Calculated properties

Compound & Symmetry & Case & Theory & Remark & Energy relative to the R-3m ordering [meV atom⁻¹] \\
\hline
SnAu$_{2}$Sb & Imma, orthorhombic & - & LDA & doubtful: it includes the strain energy of another functional's geometry & 1.585 \\
Ba2PdS & Imma & - & GGA-PBEsol & - & -9.313 \\
AuPd & Fd-3m, cubic & - & vdW-DF-C09 & doubtful: it includes the strain energy of another functional's geometry & -0.305 \\
La$_{2}$PAs & P4/mmm, tetragonal & - & RPA@r²SCAN & doubtful: it includes the strain energy of another functional's geometry & 6.986 \\
CsCl-type BiTh & - & - & HSE06 & doubtful: it includes the strain energy of another functional's geometry & -376.8 \\
InSbTe$_{2}$ & P4/mmm, tetragonal & - & r²SCAN & - & 1.047 \\
Pb2SnCdTe4 & R3m & R3m order with 20% unlike pairs & HSE06 & doubtful: it includes the strain energy of another functional's geometry & -5.497 \\
Pb$_{4}$STe$_{3}$ & R-3m, rhombohedral & ordered R3m structure with 12% unlike-atom pairs & r²SCAN & - & 0.725 \\